Computed values

bulk GaAs (F-43m) in which 1.56% of the arsenic sites are occupied by tellurium (impurity density 3.4×10²⁰ cm⁻³), periodic array of neutral dopants, at the undoped r2SCAN lattice by r2SCAN (remark: not checked against measurements) => spin-orbit correction to the Fermi energy measured from the conduction band minimum of the undoped host with rigid bands at the same electron density -0.001 eV
Fd-3m Si_(1−x)As_x with x = 0.463% (2.3×10²⁰ substitutional As atoms per cm³), periodic array of neutral dopants, at the undoped r2SCAN lattice by r2SCAN (remark: not checked against measurements) => spin-orbit correction to the Fermi energy measured from the conduction band minimum of the undoped host with rigid bands at the same electron density 0.000 eV
phosphorus-doped 2H-WS2 (P63/mmc) at a doping level of 5.7×10²⁰ atoms/cm³ (1.56% S-site substitution), bulk layered crystal, periodic array of neutral dopants, at the undoped r2SCAN+rVV10 lattice by r2SCAN on r2SCAN+rVV10 geometries (remark: not checked against measurements) => Δ(E_VBM − E_F) on switching on spin-orbit coupling for the pristine host in the rigid-band approximation (RBA) at the same p-type carrier density -0.001 eV
bulk InAs (F-43m) in which 3.7% of the arsenic sites are occupied by carbon (impurity density 6.6×10²⁰ cm⁻³), periodic array of neutral dopants, at the undoped r2SCAN+rVV10 lattice by r2SCAN (remark: not checked against measurements) => Δ(E_VBM − E_F) on switching on spin-orbit coupling for the pristine host in the rigid-band approximation (RBA) at the same p-type carrier density 0.097 eV
bulk InP (F-43m) in which 3.7% of the phosphorus sites are occupied by germanium (impurity density 7.3×10²⁰ cm⁻³), periodic array of neutral dopants, at the undoped r2SCAN+rVV10 lattice by r2SCAN (remark: not checked against measurements) => Δ(E_VBM − E_F) on switching on spin-orbit coupling for the pristine host in the rigid-band approximation (RBA) at the same p-type carrier density 0.027 eV
arsenic-doped 2H-WS2 (P63/mmc) at a doping level of 5.7×10²⁰ atoms/cm³ (1.56% S-site substitution), bulk layered crystal, periodic array of neutral dopants, at the undoped r2SCAN+rVV10 lattice by r2SCAN on r2SCAN+rVV10 geometries (remark: not checked against measurements) => Δ(E_VBM − E_F) on switching on spin-orbit coupling for the pristine host in the rigid-band approximation (RBA) at the same p-type carrier density -0.001 eV
C2/m β-Ga2O3 with 4.17% Ce-for-Ga substitution (1.6×10²¹ dopants per cm³), periodic array of neutral dopants, site beside 6 O, at the undoped r2SCAN lattice, site symmetry m by r2SCAN (remark: not checked against measurements; dopant states pin the Fermi level, so the carrier count is an estimate) => spin-orbit correction to the Fermi energy measured from the conduction band minimum of the undoped host with rigid bands at the same electron density 0.000 eV
GaAs (F-43m) with Mg on 6.25% of the Ga sites (1.4×10²¹ cm⁻³), periodic array of neutral dopants, at the undoped r2SCAN lattice by r2SCAN (remark: not checked against measurements) => Δ(E_VBM − E_F) on switching on spin-orbit coupling for the pristine host in the rigid-band approximation (RBA) at the same p-type carrier density 0.102 eV
Si3Ge (P-4m2) with P on 2.08% of the Ge sites (2.5×10²⁰ cm⁻³), ordered alloy, periodic array of neutral dopants, at the undoped r2SCAN lattice by r2SCAN (remark: not checked against measurements) => spin-orbit correction to the Fermi energy measured from the conduction band minimum of the undoped host with rigid bands at the same electron density 0.000 eV
Fd-3m Ge_(1−x)Al_x with x = 1.85% (8.1×10²⁰ substitutional Al atoms per cm³), periodic array of neutral dopants, at the undoped r2SCAN lattice, conduction band edge taken at L by r2SCAN (remark: not checked against measurements) => Δ(E_VBM − E_F) on switching on spin-orbit coupling for the pristine host in the rigid-band approximation (RBA) at the same p-type carrier density 0.090 eV
SnO2:Ta (P42/mnm, 2.08% of Sn sites, [Ta] = 5.7×10²⁰ cm⁻³), periodic array of neutral dopants, at the undoped r2SCAN lattice by r2SCAN (remark: not checked against measurements) => spin-orbit correction to the Fermi energy measured from the conduction band minimum of the undoped host with rigid bands at the same electron density -0.001 eV
crystalline GaAs (F-43m) containing 6.25 Ge_Ga impurities per hundred Ga sites (1.4×10²¹ cm⁻³), periodic array of neutral dopants, at the undoped r2SCAN lattice by r2SCAN (remark: not checked against measurements) => spin-orbit correction to the Fermi energy measured from the conduction band minimum of the undoped host with rigid bands at the same electron density -0.001 eV
SnO2:H (P42/mnm, 1.04% of O sites, [H] = 5.7×10²⁰ cm⁻³), periodic array of neutral dopants, at the undoped r2SCAN lattice by r2SCAN (remark: not checked against measurements) => spin-orbit correction to the Fermi energy measured from the conduction band minimum of the undoped host with rigid bands at the same electron density -0.001 eV
bulk SiGe (F-43m) in which 1.56% of the silicon sites are occupied by bismuth (impurity density 3.7×10²⁰ cm⁻³), ordered alloy, periodic array of neutral dopants, at the undoped r2SCAN lattice by r2SCAN (remark: not checked against measurements) => spin-orbit correction to the Fermi energy measured from the conduction band minimum of the undoped host with rigid bands at the same electron density 0.000 eV
Ge (Fd-3m) with Ga on 1.85% of the Ge sites (8.1×10²⁰ cm⁻³), periodic array of neutral dopants, at the undoped r2SCAN lattice, conduction band edge taken at L by r2SCAN (remark: not checked against measurements) => Δ(E_VBM − E_F) on switching on spin-orbit coupling for the pristine host in the rigid-band approximation (RBA) at the same p-type carrier density 0.090 eV
3C-SiC crystal (F-43m) with 3.0×10²¹ nitrogen atoms per cubic centimeter incorporated on 6.25% of its carbon sites, periodic array of neutral dopants, at the undoped r2SCAN lattice by r2SCAN (remark: not checked against measurements) => spin-orbit correction to the Fermi energy measured from the conduction band minimum of the undoped host with rigid bands at the same electron density 0.000 eV
Si (Fd-3m) with B on 0.463% of the Si sites (2.3×10²⁰ cm⁻³), periodic array of neutral dopants, at the undoped r2SCAN lattice by r2SCAN (remark: not checked against measurements) => Δ(E_VBM − E_F) on switching on spin-orbit coupling for the pristine host in the rigid-band approximation (RBA) at the same p-type carrier density 0.015 eV
chlorine-doped 2H-MoSe2 (P63/mmc) at a doping level of 6.7×10²⁰ atoms/cm³ (2.08% Se-site substitution), bulk layered crystal, periodic array of neutral dopants, at the undoped r2SCAN+rVV10 lattice by r2SCAN on r2SCAN+rVV10 geometries (remark: not checked against measurements) => spin-orbit correction to the Fermi energy measured from the conduction band minimum of the undoped host with rigid bands at the same electron density -0.001 eV
heavily thallium-doped germanium (Fd-3m, 3.12% of sites substituted, 1.4×10²¹ cm⁻³), periodic array of neutral dopants, at the undoped r2SCAN lattice, conduction band edge taken at L by r2SCAN (remark: not checked against measurements) => Δ(E_VBM − E_F) on switching on spin-orbit coupling for the pristine host in the rigid-band approximation (RBA) at the same p-type carrier density 0.092 eV
In2O3 (Ia-3) doped with hafnium to 9.5×10²⁰ cm⁻³ (3.12% of the indium sites), periodic array of neutral dopants, site beside 6 O, at the undoped r2SCAN lattice, site symmetry 2 by r2SCAN (remark: not checked against measurements; another form is close in energy, and other methods may prefer it) => spin-orbit correction to the Fermi energy measured from the conduction band minimum of the undoped host with rigid bands at the same electron density -0.001 eV
diamond:B (Fd-3m host, 1.56% B occupancy of the C sites, 2.8×10²¹ dopants per cm³), periodic array of neutral dopants, at the undoped r2SCAN lattice by r2SCAN (remark: not checked against measurements) => Δ(E_VBM − E_F) on switching on spin-orbit coupling for the pristine host in the rigid-band approximation (RBA) at the same p-type carrier density 0.004 eV
Si3Ge (P-4m2) with Ga on 2.08% of the Ge sites (2.5×10²⁰ cm⁻³), ordered alloy, periodic array of neutral dopants, at the undoped r2SCAN lattice by r2SCAN (remark: not checked against measurements) => Δ(E_VBM − E_F) on switching on spin-orbit coupling for the pristine host in the rigid-band approximation (RBA) at the same p-type carrier density 0.035 eV
crystalline GaAs (F-43m) containing 6.25 Ge_As impurities per hundred As sites (1.4×10²¹ cm⁻³), periodic array of neutral dopants, at the undoped r2SCAN lattice by r2SCAN (remark: not checked against measurements) => Δ(E_VBM − E_F) on switching on spin-orbit coupling for the pristine host in the rigid-band approximation (RBA) at the same p-type carrier density 0.102 eV
3C-SiC crystal (F-43m) with 1.8×10²¹ bismuth atoms per cubic centimeter incorporated on 3.7% of its carbon sites, periodic array of neutral dopants, at the undoped r2SCAN lattice by r2SCAN (remark: not checked against measurements) => spin-orbit correction to the Fermi energy measured from the conduction band minimum of the undoped host with rigid bands at the same electron density 0.000 eV